DFT results

clean Ru(0001), surface Ru atom (bonded to 9 Ru, and to Si of the adsorbate; level with the adsorbate-free surface's top heavy atom; one of 3 alike) beside reacted SiBr4 (split into BrSi (on Ru) and 3 × Br (on Ru)), adsorbed at a surface density of 0.99 × 10¹⁴ per cm² by r2SCAN+rVV10 (remark: other products may be lower) -> length of the shortest ruthenium–ruthenium bond 2.58 angstrom, Ru-Ru bond length (max) 2.80 angstrom, Ru(surface)-Si(adsorbate) bond distance 2.34 angstrom